First-principles data

CrPI (space group P-6m2, No. 187), at the lattice parameters of MoPI by rev-vdW-DF2 -> density of states within about 0.2 eV of the Fermi level 0.795 states/eV per atom, spin polarisation near the Fermi level 16.07 %, largest spin moment on one atom 3.189 μB
TiNbN2 (space group P4/mmm, No. 123), at the lattice parameters of ZrNbN2 by RPBE -> density of states within about 0.2 eV of the Fermi level 0.587 states/eV per atom
NiAl2 (space group I4/mmm, No. 139) by r2SCAN+rVV10 -> density of states within about 0.2 eV of the Fermi level 0.253 states/eV per atom, mean Fermi velocity 7.952 10⁵ m/s
Zn7Cu3 (space group C2, No. 5) by LDA (VWN) -> density of states within about 0.2 eV of the Fermi level 0.247 states/eV per atom